DFT results

non-crystalline Al₂O₃ carrying 7.2 OH per nm² of surface, surface Al atom (bonded to 5 O, and to O of the adsorbate; 1.9 Å below the adsorbate-free surface's top heavy atom) beside intact adsorbed benzaldehyde, 0.90 nm⁻² coverage by r²SCAN ΔSCF on r²SCAN+rVV10 geometries (remark: its lab check passed, but had no case like this; one small patch, and a learned potential made the glass; the surface is metastable, as it has a lower form) => aluminum 2p3/2 core-electron binding energy shift (ΔCEBE) from the same level in the substrate 0.80 eV, initial-state Al 2p3/2 chemical shift referenced to the substrate signal 0.69 eV, ΔBE_final(Al 2p3/2) vs. substrate peak 0.11 eV